| compound | symmetry | case | theory | tensile surface stress averaged over directions [N/m] |
|---|---|---|---|---|
| AgCuIn2S4 | I-42m | (103) surface, ending in half a plane of Ag over S | DFT-r2SCAN | 0.3 |
| Ca$_3$Ir$_4$Si$_4$ (110) surface | I$\bar{4}$3m, no. 217 | half a layer of Ca termination above Si | DFT-r2SCAN | 1.0 |
| La$_2$Sc$_2$O$_5$ (110) surface | Imma, no. 74 | half a layer of ScO termination above LaO | DFT-r2SCAN | 0.7 |
| BiRhGeO6 | P-31c | (10-10) surface, ending in half a plane of Bi2O4 over RhGe | DFT-r2SCAN | -0.8 |
| SrP7 | P21/c | (001) surface, ending in P over P, P, P, P and P | DFT-r2SCAN | 0.2 |
| Hg$_2$CdSe$_2$S (100) surface | Cmc2$_1$, no. 36 | HgSe termination above CdS | r2SCAN+rVV10 | 0.4 |
| Ba$_2$AgSi$_3$ (011) surface | Fddd, no. 70 | Ag termination above Si | DFT-r2SCAN | 0.3 |
| cubic perovskite BaMoO3 | Pm-3m | (110) surface, ending in half a plane of O over BaMoO | DFT-r2SCAN | 0.6 |
| Fe$_2$AlB$_2$ MAB phase (010) surface | - | half a layer of Al termination above Fe | DFT-r2SCAN | 3.0 |
| BaRhIrO$_6$ (0001) surface | P312, no. 149 | half a layer of Ba termination above 3 O | DFT-r2SCAN | -0.4 |
| Ba$_2$Nb$_5$O$_9$ (101) surface | P4/mmm, no. 123 | half a layer of NbO termination above BaNbO | DFT-r2SCAN | 1.7 |
| Zr$_2$Fe$_3$Ge (10$\bar{1}$0) surface | P6$_3$/mmc, no. 194 | half a layer of Ge termination above 2 Fe | DFT-r2SCAN | 1.0 |
| Ag$_2$SiS$_3$ (010) surface | P2$_1$/c, no. 14 | Ag termination above S, half a layer of S, S, Si and Ag | DFT-r2SCAN | -0.5 |
| Ruddlesden–Popper Sr$_4$Ru$_3$O$_{10}$ (110) surface | Cmce, no. 64 | O (out of RuO) termination above SrO$_2$, Ru (out of RuO) and SrO$_2$ | DFT-r2SCAN | 0.4 |
| Np (001) surface | Pnma, no. 62 | Np termination above Np and Np | DFT-r2SCAN | 3.2 |
| DyPd₂Ga | Pnma, #62 | (101) surface plane, outermost layer Dy, subsurface Dy and Pd₂Ga | DFT-r2SCAN | 0.6 |
| Sr$_{10}$Al$_4$Si$_6$O (100) surface | Immm, no. 71 | Sr$_{10}$Al$_4$Si$_6$O termination above Sr$_{10}$Al$_4$Si$_6$O | DFT-r2SCAN | 0.4 |
| Tl$_2$TiF$_6$ (0001) surface | P$\bar{3}$m1, no. 164 | Tl termination above 3 F | DFT-r2SCAN | 0.1 |
| Cu$_2$GaSe$_2$S (010) surface | Cc, no. 9 | Cu termination above GaSeS | DFT-r2SCAN | 0.4 |
| ScGa$_2$ (011) surface | Imma, no. 74 | Ga termination above ScGa | DFT-r2SCAN | 0.9 |
| Y$_4$CuTe$_2$Se (111) surface | P2/m, no. 10 | Y termination above Y and CuTe$_2$Se | r2SCAN+rVV10 | 1.2 |
| ErPtAl | Pnma | (001) surface, ending in Er over Pt | DFT-r2SCAN | 1.9 |
| BaIn$_2$P$_2$ (10$\bar{1}$1) surface | P6$_3$/mmc, no. 194 | half a layer of BaIn$_2$ termination above In | r2SCAN+rVV10 | 0.1 |
| SrCoGe$_2$O$_6$ (010) surface | C2/c, no. 15 | 2 O termination above Sr | r2SCAN+U | 0.4 |
| L21 Ni$_2$VAl (110) surface | - | Ni$_2$VAl termination above Ni$_2$VAl | DFT-r2SCAN | 2.9 |
| BaIrGe$_3$ (100) surface | I4mm, no. 107 | BaIrGe$_3$ termination above BaIrGe$_3$ | DFT-r2SCAN | 1.4 |
| CoNiAl$_2$ (001) surface | P4/mmm, no. 123 | half a layer of Ni termination above Al | DFT-r2SCAN | 1.8 |
| Zr$_5$AgSb$_3$ (10$\bar{1}$0) surface | P6$_3$/mcm, no. 193 | Sb termination above Zr | DFT-r2SCAN | 2.2 |
| Ba$_3$CdTa$_2$O$_9$ (01$\bar{1}$2) surface | P$\bar{3}$m1, no. 164 | half a layer of O termination above BaTa | DFT-r2SCAN | 0.6 |
| Ti$_6$C$_5$ (10$\bar{1}$) surface | C2/m, no. 12 | Ti termination above Ti$_4$C$_5$ | DFT-r2SCAN | 2.9 |
| CaPdSi (010) surface | P2$_1$/c, no. 14 | CaPdSi termination above CaPdSi | DFT-r2SCAN | 0.8 |
| Ag$_2$GeSeS$_2$ (100) surface | Cmc2$_1$, no. 36 | Ag termination above S | DFT-r2SCAN | -0.4 |